{"formula": "hexagonal ordered IrSn₀.₅Ge₀.₅", "sg": "P6̄m2", "case": "1 + 1 superlattice", "xc": "SOGGA", "ΔEf [eV per atom]": -0.21}
{"formula": "orthorhombic Nb₂Al₃Pt₃", "sg": "Pmmn", "case": "2 + 2 superlattice", "xc": "r²SCAN+SOC", "remark": "doubtful: it includes the strain energy of another functional's geometry", "ΔEf [eV per atom]": -0.60}
{"formula": "monoclinic Fe₂Co₂Ni₃Pd₃", "sg": "Pm", "case": "1 + 1 superlattice", "xc": "GGA-PBEsol", "ΔEf [eV per atom]": 0.04}
{"formula": "1T-tantalum diselenide", "xc": "BEEF-vdW", "ΔEf [eV per atom]": -0.74}
{"formula": "rhombohedral HgCdSTe", "sg": "R3m", "xc": "GGA-PBEsol", "ΔEf [eV per atom]": -0.29}
{"formula": "Mg2Cd2Hg2S4TeSe", "sg": "Cm", "case": "2 + 2 superlattice", "xc": "r²SCAN", "ΔEf [eV per atom]": -0.79}
{"formula": "orthorhombic Sc₈FeRuCo₂", "sg": "P2₁2₁2", "case": "2 + 2 superlattice", "xc": "rVV10", "remark": "doubtful: it includes the strain energy of another functional's geometry", "ΔEf [eV per atom]": -0.27}
{"formula": "orthorhombic NbMoW₆", "sg": "Pmmm", "case": "1 + 1 superlattice", "xc": "r²SCAN", "ΔEf [eV per atom]": -0.03}
{"formula": "In2N", "sg": "P63mc", "xc": "PET-OMat-S (machine-learned potential)", "ΔEf [eV per atom]": 0.29}
{"formula": "cubic IrAl₂", "sg": "Fm3̄m", "xc": "PET-OMAD-S (machine-learned potential)", "ΔEf [eV per atom]": -0.61}
{"formula": "hexagonal Y₂Pt₄PbGe", "sg": "P6̄m2", "case": "2 + 2 superlattice", "xc": "PET-OMat-S (machine-learned potential)", "ΔEf [eV per atom]": -0.86}
{"formula": "hexagonal ordered Zr₀.₅Ti₀.₅Te", "sg": "P6̄m2", "case": "3 + 3 superlattice", "xc": "r²SCAN", "ΔEf [eV per atom]": -0.88}
{"formula": "Sr4Pt2AuZn", "sg": "P-6m2", "xc": "HSE", "remark": "doubtful: it includes the strain energy of another functional's geometry", "ΔEf [eV per atom]": -0.62}
{"formula": "orthorhombic La₂Ir₂Zn", "sg": "Immm", "xc": "DFT-LDA", "remark": "doubtful: it includes the strain energy of another functional's geometry", "ΔEf [eV per atom]": -0.61}
{"formula": "Ni4AlGaSi2Ge4", "sg": "P1", "case": "1 + 1 superlattice", "xc": "PET-OMat-S (machine-learned potential)", "ΔEf [eV per atom]": -0.30}
{"formula": "cubic Ta₃Te", "sg": "Pm3̄n", "xc": "SCAN", "remark": "doubtful: it includes the strain energy of another functional's geometry", "ΔEf [eV per atom]": 0.00}